DFT results

| Compound | Space group | Functional | Result |
|---|---|---|---|
| TaIr3Ga2 | P4/mmm | r2SCAN | spectral position of the reflectivity minimum 400 nm; reflectance R(λ_dip) 42 % |
| Al2CTe | I-42d | HSE06 | computed smallest direct band-gap energy E_g,dir 1.40 eV; computed energy gap including spin-orbit interaction 1.26 eV; computed direct gap E_g,dir with spin-orbit coupling included 1.26 eV |